Calculated properties

PdNi7 (space group P4/mmm), Au substituting for Pd, 11.1% Au; DFT-PBEsol; a-axis length 2.521 angstrom; c lattice constant 13.86 angstrom; average distance from the dopant site to its 12 nearest neighbors 2.608 angstrom; atomic volume change ΔΩ/Ω0 0.342 %
Hf2NiP (space group P-1), Se at the P position (SeP), 1/8 substitution; DFT-r2SCAN; a-axis length 3.578 angstrom; lattice parameter b 5.169 angstrom; c lattice constant 7.429 angstrom; average distance from the dopant site to its 2 nearest neighbors 2.375 angstrom; atomic volume change ΔΩ/Ω0 0.696 %
Ga2TeS, sheet; DFT-r2SCAN; a-axis length 3.855 angstrom; thickness t measured between outermost atomic centres 4.738 angstrom
ScBiO4 (space group Cmmm), Hf substituting for Sc, 1 in 4; DFT-r2SCAN; a-axis length 6.792 angstrom; lattice parameter b 6.980 angstrom; c lattice constant 3.323 angstrom
X1-Lu2O5Si, Zn at the Si position (ZnSi), 1/4 substitution; DFT-r2SCAN; a-axis length 9.113 angstrom; lattice parameter b 6.704 angstrom; c lattice constant 6.595 angstrom; average distance from the dopant site to its 4 nearest neighbors 1.886 angstrom; atomic volume change ΔΩ/Ω0 2.025 %
Au8Ir (space group I4/mmm); DFT-r2SCAN; a-axis length 8.649 angstrom; c lattice constant 4.116 angstrom; crystallographic density Dx 19.07 g/cm^3; mean nearest-neighbour (NN) spacing 2.850 angstrom; smallest interatomic separation 2.838 angstrom
Sr2AgZn4Ga3 (space group C222), Hg substituting for Ga (5-fold site), 1 in 9; DFT-PBEsol; a-axis length 6.234 angstrom; lattice parameter b 6.215 angstrom; c lattice constant 10.46 angstrom; average distance from the dopant site to its 5 nearest neighbors 2.703 angstrom; atomic volume change ΔΩ/Ω0 1.309 %
CdPb5Se3Te3 (space group P3m1); DFT-r2SCAN; a-axis length 4.434 angstrom; c lattice constant 21.73 angstrom
CoIr9Ru2 (space group P4/mmm); DFT-PBEsol; a-axis length 3.792 angstrom; c lattice constant 11.38 angstrom
CHf2N2V (space group P3m1); DFT-r2SCAN; a-axis length 3.171 angstrom; c lattice constant 7.531 angstrom; crystallographic density Dx 11.35 g/cm^3; mean nearest-neighbour (NN) spacing 2.173 angstrom; smallest interatomic separation 2.121 angstrom
AuFeLa3 (space group C2/m); DFT-r2SCAN; a-axis length 16.62 angstrom; lattice parameter b 4.043 angstrom; c lattice constant 8.686 angstrom; crystallographic density Dx 7.649 g/cm^3; mean nearest-neighbour (NN) spacing 2.911 angstrom; β (conventional cell) 95.09 °
CdFr2Se2 (space group Ibam), Ga at the Cd position (GaCd), 1/6 substitution; DFT-r2SCAN; a-axis length 7.735 angstrom; lattice parameter b 14.87 angstrom; c lattice constant 7.067 angstrom; average distance from the dopant site to its 4 nearest neighbors 2.658 angstrom; atomic volume change ΔΩ/Ω0 -0.145 %
GaPd2Sr (space group C2/m); DFT-r2SCAN; a-axis length 9.900 angstrom; lattice parameter b 5.715 angstrom; c lattice constant 8.860 angstrom
CaCu2SiS4 (space group I-42m); DFT-r2SCAN; a-axis length 5.894 angstrom; c lattice constant 9.006 angstrom
HfPdSi4Zr2 (space group Pm); DFT-r2SCAN; a-axis length 5.168 angstrom; lattice parameter b 3.724 angstrom; c lattice constant 7.146 angstrom; crystallographic density Dx 7.001 g/cm^3; mean nearest-neighbour (NN) spacing 2.537 angstrom; avg. distance from Hf to its 7 NNs 2.729 angstrom
In3GaAs4 (space group P3m1), Sn substituting for Ga, 1 in 4; DFT-r2SCAN; a-axis length 4.276 angstrom; c lattice constant 13.95 angstrom; average distance from the dopant site to its 4 nearest neighbors 2.707 angstrom; atomic volume change ΔΩ/Ω0 1.881 %
InPtRh2 (space group I4/mmm); DFT-r2SCAN; a-axis length 4.032 angstrom; c lattice constant 7.616 angstrom
L12 FeNi3 (space group Pm-3m), Ca at the Fe position (CaFe), 1/8 substitution; DFT-PBEsol; a-axis length 3.522 angstrom; average distance from the dopant site to its 12 nearest neighbors 2.600 angstrom; atomic volume change ΔΩ/Ω0 2.948 %
TiVMo2O6 (space group R3), Hf substituting for Ti, 1 in 4; DFT-r2SCAN (remark: doubtful: the cells may differ in a second way, such as a distortion that only some of them made, so their differences needn't come from the stated change); a-axis length 5.036 angstrom; c lattice constant 14.91 angstrom; average distance from the dopant site to its 6 nearest neighbors 2.099 angstrom; atomic volume change ΔΩ/Ω0 1.705 %
scheelite-type CrO4Sr, vanadium at the Cr position, 25% V doping; DFT-HSE06; a-axis length 5.223 angstrom; c lattice constant 12.36 angstrom; average distance from the dopant site to its 4 nearest neighbors 1.698 angstrom; atomic volume change ΔΩ/Ω0 0.856 %
Hf3Cu2Al7 (space group C2/m), Pd substituting for Cu, 1 in 6; DFT-r2SCAN; a-axis length 9.076 angstrom; lattice parameter b 5.242 angstrom; c lattice constant 8.680 angstrom; average distance from the dopant site to its 6 nearest neighbors 2.516 angstrom; atomic volume change ΔΩ/Ω0 0.486 %
Pb3S3SeSn (space group R3m); DFT-r2SCAN; a-axis length 4.232 angstrom; c lattice constant 41.49 angstrom
Ba2LaO7Ti2 (space group I4/mmm); DFT-r2SCAN; a-axis length 3.978 angstrom; c lattice constant 21.11 angstrom
Mo4Se5Te3 (space group P1), I substituting for Te (site 1 of 3), 1 in 6; r²SCAN+D3(BJ); a-axis length 3.394 angstrom; lattice parameter b 5.878 angstrom; c lattice constant 13.84 angstrom; average distance from the dopant site to its 3 nearest neighbors 2.791 angstrom; atomic volume change ΔΩ/Ω0 0.235 %